DFT results

| Crystal | Space group | Method | Remark | Result |
|---|---|---|---|---|
| Cs₂Pd₂CoS₄ | No. 69 | GGA-PBEsol | - | shear modulus (Hill average) 8.27 GPa; Young's modulus (Hill average) 22.28 GPa; largest spin moment on one atom 0.934 μB; Poisson's ratio (Hill average) 0.347; longitudinal speed of sound in a polycrystal 2.696 km/s; transverse speed of sound in a polycrystal 1.303 km/s |
| Ta2NbVN4 | P4mm | MACE-MPA-0 (machine-learned potential) | not the ground state | shear modulus (Hill average) 111.3 GPa; Young's modulus (Hill average) 297.7 GPa; elastic constant C11 483.5 GPa; elastic constant C12 317.5 GPa; elastic constant C13 217.5 GPa; elastic constant C33 357.5 GPa |
| CuAgGa₄As₂Te₄ | No. 21 | vdW-DF2 | - | shear modulus (Hill average) 17.31 GPa; Young's modulus (Hill average) 44.83 GPa; highest zone-centre vibration of the computed cell 210.3 cm⁻¹; energy of mixing from CuGa2AsTe2 and AgGa2AsTe2 in the I-4m2 structure 5.096 meV/atom; Poisson's ratio (Hill average) 0.295; longitudinal speed of sound in a polycrystal 3.448 km/s |
| rhombohedral lead zirconium oxide | No. 161 | GGA-PBEsol | - | shear modulus (Hill average) 54.17 GPa; Young's modulus (Hill average) 140.0 GPa; elastic constant C11 222.5 GPa; elastic constant C12 105.5 GPa; elastic constant C13 61.11 GPa; elastic constant C33 148.8 GPa |
| Ca₂Co₂Ge₂C | No. 12 | PET-OMat-S (machine-learned potential) | - | shear modulus (Hill average) 46.70 GPa; Young's modulus (Hill average) 115.7 GPa; Poisson's ratio (Hill average) 0.239; longitudinal speed of sound in a polycrystal 5.212 km/s; transverse speed of sound in a polycrystal 3.052 km/s; elastic Debye temperature 393.3 K |
| Cu2Bi2O2SSe | P4mm | MACE-MPA-0+D3(BJ) (machine-learned potential) | - | shear modulus (Hill average) 34.14 GPa; Young's modulus (Hill average) 91.12 GPa; elastic constant C11 155.9 GPa; elastic constant C12 75.92 GPa; elastic constant C13 67.65 GPa; elastic constant C33 109.3 GPa |
| InGaB₂N₄ | No. 121 | PET-OMAD-S (machine-learned potential) | - | shear modulus (Hill average) 132.8 GPa; Young's modulus (Hill average) 334.4 GPa; elastic constant C11 346.5 GPa; elastic constant C12 167.5 GPa; elastic constant C13 157.1 GPa; elastic constant C33 436.8 GPa |
| CuIn5S4Se4 | P-42m | GGA-PBEsol | - | shear modulus (Hill average) 17.43 GPa; Young's modulus (Hill average) 44.31 GPa; elastic constant C11 45.69 GPa; elastic constant C12 27.60 GPa; elastic constant C13 24.60 GPa |
| Sc₂N | No. 141 | MACE-MPA-0 (machine-learned potential) | - | shear modulus (Hill average) 78.58 GPa; Young's modulus (Hill average) 191.5 GPa; elastic constant C11 207.5 GPa; elastic constant C12 64.46 GPa; elastic constant C13 74.69 GPa; elastic constant C33 177.9 GPa |
| Cd2Hg5Te7 | R3m | Stillinger-Weber (force field) | - | shear modulus (Hill average) 15.89 GPa; Young's modulus (Hill average) 42.38 GPa; elastic constant C11 65.70 GPa; elastic constant C12 31.90 GPa; elastic constant C13 29.61 GPa; elastic constant C33 67.85 GPa |
| ScCuTe2 | R3m | MACE-MPA-0 (machine-learned potential) | - | shear modulus (Hill average) 22.24 GPa; Young's modulus (Hill average) 58.49 GPa; elastic constant C11 78.29 GPa; elastic constant C12 31.02 GPa; elastic constant C13 35.93 GPa; elastic constant C33 123.1 GPa |
| Ca₂HfZrSb₂P₂ | No. 10 | PET-MAD-S 1.6 (machine-learned potential) | - | shear modulus (Hill average) 45.18 GPa; Young's modulus (Hill average) 110.9 GPa; highest zone-centre vibration of the computed cell 266.3 cm⁻¹; energy of mixing from Ca2HfZrSb4 and Ca2HfZrP4 in the P2/m structure 101.6 meV/atom; Poisson's ratio (Hill average) 0.227; longitudinal speed of sound in a polycrystal 4.810 km/s |
| Hg₂Zn₃S₃Se₂ | No. 160 | PET-OMat-S (machine-learned potential) | - | shear modulus (Hill average) 22.08 GPa; Young's modulus (Hill average) 58.33 GPa; elastic constant C11 79.75 GPa; elastic constant C12 39.99 GPa; elastic constant C13 35.59 GPa; elastic constant C33 109.0 GPa |
| W₂Se₃Te | No. 187 | rVV10 | - | shear modulus (Hill average) 32.70 GPa; Young's modulus (Hill average) 80.18 GPa; elastic constant C11 162.6 GPa; elastic constant C12 33.99 GPa; elastic constant C13 14.04 GPa |
| Hf3Zn2In | P4/mmm | PET-OMat-S (machine-learned potential) | - | shear modulus (Hill average) 42.09 GPa; Young's modulus (Hill average) 111.0 GPa; elastic constant C11 139.4 GPa; elastic constant C12 87.28 GPa; elastic constant C13 83.72 GPa; elastic constant C33 132.9 GPa |
| In₇PSb₆ | No. 119 | SevenNet-0 (machine-learned potential) | - | shear modulus (Hill average) 12.85 GPa; Young's modulus (Hill average) 34.70 GPa; elastic constant C11 55.61 GPa; elastic constant C12 26.86 GPa; elastic constant C13 32.33 GPa; elastic constant C33 53.70 GPa |
| PbLaO₂F | No. 11 | SevenNet-0 (machine-learned potential) | - | shear modulus (Hill average) 17.59 GPa; Young's modulus (Hill average) 45.59 GPa; Poisson's ratio (Hill average) 0.296; longitudinal speed of sound in a polycrystal 3.059 km/s; transverse speed of sound in a polycrystal 1.647 km/s; elastic Debye temperature 200.6 K |
| Hf₂ZrNbN₄ | No. 47 | SevenNet-l3i5 (machine-learned potential) | - | shear modulus (Hill average) 103.9 GPa; Young's modulus (Hill average) 276.5 GPa; Poisson's ratio (Hill average) 0.331; longitudinal speed of sound in a polycrystal 6.212 km/s; transverse speed of sound in a polycrystal 3.126 km/s; elastic Debye temperature 460.3 K |
| cubic distrontium silicide | No. 225 | r²SCAN | - | shear modulus (Hill average) 19.70 GPa; Young's modulus (Hill average) 48.79 GPa; elastic constant C11 70.28 GPa; elastic constant C12 11.42 GPa; elastic constant C44 14.98 GPa |
| Ag2GaInS4 | I-4 | PET-OMAD-S (machine-learned potential) | - | shear modulus (Hill average) 15.50 GPa; Young's modulus (Hill average) 43.03 GPa; elastic constant C11 77.71 GPa; elastic constant C12 60.14 GPa; elastic constant C13 56.27 GPa; elastic constant C33 74.61 GPa |
| Hf₂CN₄ | No. 164 | PET-OMAD-S (machine-learned potential) | - | shear modulus (Hill average) 28.95 GPa; Young's modulus (Hill average) 82.27 GPa; elastic constant C11 239.8 GPa; elastic constant C12 167.5 GPa; elastic constant C13 103.2 GPa; elastic constant C33 330.8 GPa |
| BaSnZnSb2 | Cmc21 | PET-OMAD-S (machine-learned potential) | - | shear modulus (Hill average) 21.83 GPa; Young's modulus (Hill average) 55.07 GPa; Poisson's ratio (Hill average) 0.261; longitudinal speed of sound in a polycrystal 3.272 km/s; transverse speed of sound in a polycrystal 1.860 km/s; elastic Debye temperature 198.7 K |
| AgAl₃P₂Se₂ | No. 115 | PET-OMAD-S (machine-learned potential) | - | shear modulus (Hill average) 28.83 GPa; Young's modulus (Hill average) 76.04 GPa; elastic constant C11 117.4 GPa; elastic constant C12 34.75 GPa; elastic constant C13 56.60 GPa; elastic constant C33 98.53 GPa |
| Ca2AuN | R3m | GGA-PBEsol | - | shear modulus (Hill average) 31.40 GPa; Young's modulus (Hill average) 80.59 GPa; elastic constant C11 101.8 GPa; elastic constant C12 43.25 GPa; elastic constant C13 38.42 GPa |
| CuIn₂AsTe₂ | No. 119 | LDA+SOC | - | shear modulus (Hill average) 23.56 GPa; Young's modulus (Hill average) 62.11 GPa; elastic constant C11 93.14 GPa; elastic constant C12 30.62 GPa; elastic constant C13 46.79 GPa; elastic constant C33 77.64 GPa |
| MgV₂Ga₄ | No. 139 | PET-OMAD-S (machine-learned potential) | - | shear modulus (Hill average) 57.91 GPa; Young's modulus (Hill average) 148.2 GPa; elastic constant C11 158.0 GPa; elastic constant C12 104.4 GPa; elastic constant C13 70.82 GPa; elastic constant C33 200.1 GPa |
| Pt₄NiAu | No. 123 | EAM (force field) | - | shear modulus (Hill average) 47.28 GPa; Young's modulus (Hill average) 132.2 GPa; elastic constant C11 337.1 GPa; elastic constant C12 182.7 GPa; elastic constant C13 194.6 GPa; elastic constant C33 211.4 GPa |
| FeGa | No. 221 | SevenNet-0 (machine-learned potential) | - | shear modulus (Hill average) 37.94 GPa; Young's modulus (Hill average) 102.3 GPa; elastic constant C11 128.2 GPa; elastic constant C12 105.0 GPa; elastic constant C44 79.06 GPa; Poisson's ratio (Hill average) 0.349 |
| TaW₂N₃ | No. 186 | MACE-MPA-0 (machine-learned potential) | - | shear modulus (Hill average) 39.55 GPa; Young's modulus (Hill average) 111.0 GPa; elastic constant C11 265.8 GPa; elastic constant C12 180.9 GPa; elastic constant C13 158.6 GPa; elastic constant C33 213.6 GPa |
| HfIrAg2 | P4/mmm | PET-OMAD-S (machine-learned potential) | - | shear modulus (Hill average) 57.87 GPa; Young's modulus (Hill average) 156.4 GPa; elastic constant C11 251.8 GPa; elastic constant C12 190.9 GPa; elastic constant C13 128.0 GPa; elastic constant C33 208.7 GPa |
| FePd₅ | No. 189 | EAM (force field) | - | shear modulus (Hill average) 52.42 GPa; Young's modulus (Hill average) 144.3 GPa; elastic constant C11 284.8 GPa; elastic constant C12 176.2 GPa; elastic constant C13 134.1 GPa; elastic constant C33 290.1 GPa |
| YTlSe₂ | No. 194 | PET-OMat-S (machine-learned potential) | - | shear modulus (Hill average) 20.33 GPa; Young's modulus (Hill average) 51.81 GPa; elastic constant C11 66.46 GPa; elastic constant C12 23.60 GPa; elastic constant C13 23.95 GPa; elastic constant C33 67.91 GPa |